Calculated properties

With LAK on r2SCAN geometries, we obtain for an O atom (bonded to 1 Ga and 3 Zn; 3.79 Å from the defect) at an O vacancy (charge +2; the missing O was bonded to 4 Zn; nearest metals Zn at 1.9 Å, Zn at 2.0 Å, Zn at 2.3 Å, Zn at 2.4 Å and Ga at 2.9 Å) in amorphous GaZnO_x (Ga/Zn = 1/5) (remark: such values missed their lab check; a learned potential made the glass) a C_Q(¹⁷O) of -2.62 MHz.
With LAK on r2SCAN geometries, we obtain for an O atom (bonded to 3 Ga; 3.72 Å from the defect) at an O vacancy holding one H (charge +1; as H on metal; the missing O was bonded to 1 In and 2 Ga; nearest metals Ga at 1.9 Å, In at 2.2 Å, Ga at 2.3 Å, Ga at 3.1 Å and Ga at 3.7 Å) in amorphous InGaO_x (In/Ga = 1/2) (remark: such values missed their lab check; a learned potential made the glass) a C_Q(¹⁷O) of 6.28 MHz.
Calculations on an O atom (bonded to 1 In and 2 Ga; 3.73 Å from the defect) at an O vacancy holding one H (charge -1; as H on metal; the missing O was bonded to 1 In, 1 Ga and 1 Zn; nearest metals In at 1.9 Å, Ga at 2.0 Å, Zn at 2.4 Å, In at 2.5 Å and Ga at 3.0 Å) in a-InGaZnO (In:Ga:Zn = 3:2:1) with HSE06 on r2SCAN geometries (remark: such values missed their lab check; a learned potential made the glass; it may ionize in a larger cell; metals trap two of the electrons, and in HSE06 such forms are almost never as stable as charge +1; includes a lasting rearrangement of the glass) yield a C_Q(¹⁷O) of 5.44 MHz.
Calculations on an O atom (bonded to 1 Ga and 2 Zn at 1.84 to 1.96 Å) in amorphous Ga-Zn oxide (Ga:Zn = 1:1) (defect-free, quenched sample 3) with DFT (r2SCAN) (remark: such values missed their lab check; a learned potential made the glass) yield a C_Q(¹⁷O) of 3.50 MHz and an asymmetry ηQ of the quadrupole coupling tensor of 0.75.